Q: What does DFT (r2SCAN) give for Sc9S2 (Cmc21)?
A: The net magnetic moment is 0.00 μB/atom.

Task: estimate the DFT (r2SCAN) result for NiPd2Cu (P4/mmm).
Answer: unscreened plasma energy of free electrons 6.01 eV, least unscreened plasma energy over polarisations 5.84 eV, plasmonic quality −ε1/ε2 at 633 nm 0.63, sunlight absorbed by an opaque piece 30 %, daylight through a 10 nm film 24 % and width of hyperbolic range 0.00 eV

Q: What does DFT (r2SCAN) give for YbFe4Al8 (I4/mmm)?
A: The formation energy is -0.35 eV/atom.

Q: What does r2SCAN+rVV10 give for RbTlBeCl4 (P21/m)?
A: The electron mass (at 6° from the normal to the ab plane) is 1.7 m_e, the electron mass (along b) is 2.5 m_e and the electron mass (at 6° from a) is 3.2 m_e.

Task: estimate the DFT (r2SCAN) result for BaAgGe2 (Cmcm).
Answer: formation energy -0.40 eV/atom

Task: estimate the DFT (r2SCAN) result for CaCo2P2 (P-3m1).
Answer: mean Bader charge (Ca) 1.37 e, mean Bader charge (Co) 0.11 e and mean Bader charge (P) -0.79 e

Task: estimate the r2SCAN+rVV10 result for C6H6B2O4F2 (P-1).
Answer: mean Bader basin volume (C) 10.2 Å³, mean Bader basin volume (H) 3.1 Å³, mean Bader basin volume (B) 1.9 Å³, mean Bader basin volume (O) 16.5 Å³ and mean Bader basin volume (F) 13.4 Å³

Task: estimate the DFT (r2SCAN) result for CuSb2S4 (Fd-3m).
Answer: band centre from the Fermi level (filled shells, S 3p) -3.37 eV

Task: estimate the r2SCAN+rVV10 result for SrSb2F10 (Cc).
Answer: elastic constant (C11) 51.5 GPa, elastic constant (C12) 11.5 GPa, elastic constant (C13) 19.4 GPa, elastic constant (C22) 33.6 GPa, elastic constant (C23) 8.6 GPa and elastic constant (C33) 39.5 GPa

Q: What does DFT (r2SCAN) give for KNO2 (Cm)?
A: The nearest neighbours (N–O) is 1.26 Å and the nearest neighbours (K–O) is 2.74 Å.

Task: estimate the r2SCAN+U result for Cu3(SeO3)2Cl2 (P-1).
Answer: formation energy -0.85 eV/atom

Task: estimate the DFT (r2SCAN) result for NiRh2Te4 (C2/m).
Answer: states at Fermi level with spin-orbit coupling 0.30 per eV per atom

Task: estimate the r2SCAN+rVV10 result for La6Sb2AsTe3 (C2/m).
Answer: formation energy -1.78 eV/atom

Q: What does DFT (r2SCAN) give for RhPd2PtGe2 (Pmc21)?
A: The reflectance (450 nm) is 49 %, the reflectance (550 nm) is 51 %, the reflectance (633 nm) is 54 % and the reflectance (650 nm) is 54 %.

Q: What does r2SCAN+rVV10 give for C22H18CuLu2N2O18 (P-1)?
A: The electron mass (at 2° from b) is 20 m_e.

Q: What does hybrid DFT (HSE06) give for Cs3Sr2SnBr9 (P-3m1)?
A: The calculated least direct gap is 4.24 eV, the calculated band gap with spin-orbit coupling is 4.00 eV and the calculated least direct gap with spin-orbit coupling is 4.13 eV.

Task: estimate the DFT (r2SCAN) result for Bi6TiV2O16 (C2).
Answer: r2SCAN gap without the coupling 2.57 eV

Q: What does DFT (r2SCAN) give for Sc4AgGa3 (P4/mmm)?
A: The elastic constant (C11) is 157 GPa, the elastic constant (C12) is 27.2 GPa, the elastic constant (C13) is 75.3 GPa, the elastic constant (C33) is 113 GPa, the elastic constant (C44) is 69.9 GPa and the elastic constant (C66) is 23.1 GPa.

Task: estimate the r2SCAN+rVV10 result for USnF6 (P2/c).
Answer: electron mass (at 3° from [101]) 13 m_e

Task: estimate the DFT (r2SCAN) result for BaPbIn2Br6 (R3).
Answer: r2SCAN gap without the coupling 2.43 eV

Q: What does DFT (r2SCAN) give for Ba3Ga2N4 (C2/c)?
A: The calculated band gap is 1.83 eV.

Task: estimate the DFT (r2SCAN) result for Ti4Mo5 (C2/m).
Answer: formation energy -0.12 eV/atom

Task: estimate the DFT (r2SCAN) result for Ra2AcOsO6 (Fm-3m).
Answer: sizes of spin moments (with spin-orbit coupling, Os) 1.33 μB

Task: estimate the r2SCAN+rVV10 result for Cd3(TeO3)2Br2 (C2/m).
Answer: electrons per atom (filled shells, Cd 4d) 9.9, band centre from the valence band top (filled shells, Cd 4d) -6.63 eV, electrons per atom (filled shells, Te 5s) 1.3, band centre from the valence band top (filled shells, Te 5s) -8.26 eV, electrons per atom (filled shells, Te 5p) 2.0 and band centre from the valence band top (filled shells, Te 5p) -4.11 eV

Q: What does DFT (r2SCAN) give for Zr2PdPt9 (P4/mmm)?
A: The interband ε2 (0.5 eV) is 69, the interband ε2 (0.75 eV) is 41, the interband ε2 (1 eV) is 32, the interband ε2 (1.25 eV) is 27, the interband ε2 (1.5 eV) is 33 and the interband ε2 (2 eV) is 37.

Task: estimate the DFT (r2SCAN) result for SrNi2SnSb (P4/nmm).
Answer: interband ε2 (0.5 eV) 42, interband ε2 (0.75 eV) 28, interband ε2 (1 eV) 23, interband ε2 (1.25 eV) 17, interband ε2 (1.5 eV) 14 and interband ε2 (2 eV) 9.7

Task: estimate the DFT (r2SCAN) result for Y2NiIr2 (Immm).
Answer: reflectance (450 nm) 52 %, reflectance (550 nm) 51 %, reflectance (633 nm) 55 % and reflectance (650 nm) 56 %

Q: What does DFT (r2SCAN) give for LaAu2O4 (I41/a)?
A: The electron density of states mass is 8.9 m_e, the effective density of conduction states at 300 K is 6.7e+20 per cm³, the distance to the next conduction band of its spin is 0.15 eV, the hole mass is 8.6 m_e, the hole density of states mass is 11 m_e and the effective density of valence states at 300 K is 9.4e+20 per cm³.

Q: What does DFT (r2SCAN) give for MgZn2Ga3 (Cmmm)?
A: The shear modulus is 17.2 GPa, the Young's modulus is 47.5 GPa, the Poisson ratio is 0.38, the density is 6.09 g/cm³, the hydrostatic bulk modulus is 66.7 GPa and the universal anisotropy index is 1.9.

Task: estimate the DFT (r2SCAN) result for Ti2NbC3 (Pnma).
Answer: nearest neighbours (Ti–C) 2.15 Å and nearest neighbours (Nb–C) 2.18 Å

Q: What does DFT (r2SCAN) give for Y5Ru2Bi (I4/mcm)?
A: The plasma frequency is 2.40 eV, the rms Fermi velocity is 2.52 ×10⁵ m/s, the resistivity times mean free path is 23.5 ×10⁻¹⁶ Ω m², the lowest plasma frequency is 2.29 eV, the highest plasma frequency is 2.60 eV and the resistivity times mean free path along best axis is 18.7 ×10⁻¹⁶ Ω m².

Q: What does DFT (r2SCAN) give for LaAu2Al3 (P6/mmm)?
A: The quadrupole coupling size (Al) is 2.81 MHz and the highest NQR line (Al) is 0.802 MHz.